Calculated properties

r²SCAN+rVV10 gives an S atom (in F3S; bonded to 3 F, and to 3 Ir of the surface) of reacted SF4 (split into F3S (on Ir) and F (on Ir)) on clean Ir(111) (coverage 0.98 × 10¹⁴ cm⁻²) (remark: other products may be lower) a shortest bond length S-F of 1.63 Å, a longest bond length S-F of 1.64 Å, a shortest bond length S-Ir (to the surface) of 2.32 Å, a longest bond length S-Ir (to the surface) of 2.34 Å and a height above the adsorbate-free surface's top heavy atom of 1.8 Å.
r²SCAN+rVV10 gives an S atom (in F4S; bonded to 4 F) of reacted SF6 (split into F4S (on Co) and 2 × F (on Co)) on clean Co(0001) (coverage 1.19 × 10¹⁴ cm⁻²) (remark: other products may be lower) a shortest bond length S-F of 1.55 Å, a longest bond length S-F of 1.84 Å and a height above the adsorbate-free surface's top heavy atom of 3.0 Å.
r²SCAN+rVV10 gives an S atom (bonded to 6 F) of intact adsorbed SF6 on clean AlN(101̄0) (coverage 1.08 × 10¹⁴ cm⁻²) (remark: at best metastable, as a reacted form is lower) a shortest bond length S-F of 1.56 Å, a longest bond length S-F of 1.65 Å and a height above the adsorbate-free surface's top heavy atom of 3.2 Å.
r²SCAN+rVV10 predicts that an S atom (bonded to 4 F, and to 2 Rh of the surface) of intact adsorbed SF4 on clean Rh(111) (coverage 1.01 × 10¹⁴ cm⁻²) has a shortest bond length S-F of 1.62 Å, a longest bond length S-F of 1.79 Å, a bond length S-Rh (to the surface) of 2.32 Å and a height above the adsorbate-free surface's top heavy atom of 2.0 Å.